## clean (111) surface of rhodium, surface Rh atom (bonded to 9 Rh, and to C and Ru of the adsorbate; 0.2 Å above the adsorbate-free surface's top heavy atom) beside intact adsorbed Ru(EtCp)2, coverage 1.01 per nm²
RPBE ΔSCF on r²SCAN+rVV10 geometries results
remark: its lab check passed, but had no case like this; partly dissociated, with a bond stretched by over 18%
binding energy of the Rh 3d5/2 photoemission line (zero at the Fermi level, calibrated using one measured line): 307.18 eV
Rh 3d5/2 core-level shift with respect to the substrate line: -0.04 eV